Formula & Method & Remark & Forward barrier height from the neighboring reactant-side minimum to the saddle point [eV] & Reverse activation barrier from the local minimum immediately after the transition state [eV] \\
\hline
reaction cyclo[CH2CH2CH2CH2CH]* → cyclo[CH2CH2CH2CHCH]* + H* on β-Mo2N(001) & non-spin-polarized r2SCAN+rVV10//rev-vdW-DF2 in VASP & the same calculation in rev-vdW-DF2 missed its lab check; these minima needn't be the lowest & 0.243 & 0.798 \\
reaction Mo(CO)2* → Mo(CO)* + CO* on tetragonal MoSi2(112) & non-spin-polarized r2SCAN+rVV10//rev-vdW-DF2 in VASP & the same calculation in rev-vdW-DF2 missed its lab check; these minima needn't be the lowest & 1.600 & 0.235 \\
the reaction C2H5* → CH3CH* + H* on IrSi(011) & non-spin-polarized r2SCAN+rVV10//rev-vdW-DF2 & the same calculation in rev-vdW-DF2 missed its lab check; these minima needn't be the lowest & 0.987 & 0.159 \\
Ru(CH2CHCH2)(ads) → Ru(ads) + CH2CHCH2(ads) on Ru(0001) & non-spin-polarized r2SCAN+rVV10//rev-vdW-DF2 & the same calculation in rev-vdW-DF2 missed its lab check; these minima needn't be the lowest & 0.136 & -0.006 \\